According to DFT-HSE06, Ag4ZrTe3S in Cm (on the lattice of Ag4TiTe3S) has a nearest-neighbor distance averaged over all atoms of 2.605 Å and an avg. 1NN shell distance (Zr site) of 2.411 Å.
According to PBEsol+DMFT, CaMn₂P₂ (calcium manganese phosphide) in #139 has a maximum long-time d-shell magnetic moment in the paramagnetic phase of 0.982 Bohr magnetons, a maximum instantaneous local moment of a d shell of 2.105 Bohr magnetons and a quasiparticle mass renormalization of 2.316.
According to DFT-PBEsol, In5NP4 in Imm2 has a shear modulus (VRH average) of 33.68 GPa, a Young's modulus (Voigt–Reuss–Hill average) of 87.70 GPa, a ν_VRH of 0.302, a Vickers hardness (empirical model) of 5.086 GPa, a longitudinal wave speed cL in a polycrystal of 4.812 km s⁻¹ and an isotropic aggregate VS of 2.563 km s⁻¹.
At the DFT-PBEsol level, WHfVO₆ (tungsten hafnium vanadium oxide) in #3 shows an average volume per atom of 21.5 A^3/atom.
At the DFT-HSE06 level, WMoO₆ (tungsten molybdenum oxide) in #160 shows an a-axis lattice constant of 5.385 Å, a unit-cell edge length c of 13.35 Å, a density ρ of 5.582 g/cm^3, a nearest-neighbor distance averaged over all atoms of 1.756 Å, a shortest W–neighbor distance in the first coordination shell of 1.764 Å and a maximum first-shell bond length around tungsten of 1.764 Å.
At the DFT-PBEsol level, AuCoTe2 in P63/mmc shows a bulk modulus B of 75 GPa.
At the revTPSS level, YCoSi in P4/nmm (remark: doubtful: it includes the strain energy of another functional's geometry) shows a formation enthalpy of -0.81 eV atom⁻¹.
At the HISS level, InGa₃P₃Bi in #160 shows a computed energy gap of 0.00 eV.
According to DFT-r2SCAN, K2NiBr5 in I4mm (remark: doubtful) has an orientationally averaged effective hole mass (harmonic average) of 1.085 m_0.
According to optPBE-vdW, Ta₃TiV₂C₆ (tantalum titanium vanadium carbide) in #156 has an average volume per atom of 10.5 A^3/atom.
According to CHGNet 0.3.0 (machine-learned potential), A15 V₃Sn ((001) plane strained biaxially by -0.5%) has a lowest Γ-point phonon frequency excluding acoustic modes (imaginary reported as negative) of 82.40 cm^-1.
According to DFT-PBEsol, Sc₃Al₂AgSe₈ (scandium aluminum silver selenide) in #160 has a formation enthalpy of -1.19 eV atom⁻¹.
According to DFT-PBEsol, Ca₂MgTe₃ (calcium magnesium telluride) in #164 has an orientationally averaged effective hole mass (harmonic average) of 0.327 m_0, a shear modulus (VRH average) of 25.74 GPa, a Young's modulus (Voigt–Reuss–Hill average) of 64.49 GPa, an elastic stiffness c11 of 74.98 GPa and an elastic stiffness c12 of 25.44 GPa.
At the optB88-vdW level, Si₅C₃Ge₂ in #119 ((001) plane strained biaxially by +0.8%) shows a computed energy gap of 0.00 eV.
According to rVV10, Sn₂Sc₂Te₅ (tin scandium telluride) in #164 has a shear modulus (VRH average) of 17.49 GPa, a Young's modulus (Voigt–Reuss–Hill average) of 44.82 GPa, an elastic stiffness c11 of 64.68 GPa, an elastic stiffness c12 of 20.96 GPa and an elastic stiffness c13 of 21.69 GPa.
According to DFT-PBEsol, Ta₂Ti₂CN in #44 has a bulk modulus B of 218 GPa.
At the GAM level, GaAl3P2Sb2 in R3m shows a formation enthalpy of 0.19 eV atom⁻¹.
According to MS2, TaNbMoPd in F-43m has an average volume per atom of 16.4 A^3/atom.
According to DFT-PBEsol, BaMnNiSbAs in #20 has a ν_VRH of 0.321, a longitudinal wave speed cL in a polycrystal of 3.613 km s⁻¹, an isotropic aggregate VS of 1.855 km s⁻¹ and a ΘD (elastic) of 221.5 K.
At the DFT-r2SCAN level, LaInTe₂ (lanthanum indium telluride) in #160 shows a lowest Γ-point phonon frequency excluding acoustic modes (imaginary reported as negative) of 41.88 cm^-1, a mean electronic dielectric constant ε∞ of 9.484 and a direction-averaged n(0) of 3.080.
According to optB88-vdW, CsLiGeF₆ in #149 ((0001) plane strained biaxially by -1.5%) has a computed energy gap of 5.66 eV.
At the sX-LDA level, Sr2Zn2OSe2F2 in I4/mmm (on the lattice of Ba2Zn2OSe2F2) shows a computed direct gap Eg,dir of 2.978 eV.
At the TASK level, FrNa₂AsSe₄ in #121 (at the lattice parameters of FrNa₂AsS₄) shows a computed direct gap Eg,dir of 2.184 eV.
According to DFT-r2SCAN, the Ag-Rh compound Ag₂Rh₅ in #139 (uniaxial [001] strain of +2%) has a mean strain normal to the load axis of -0.570 %.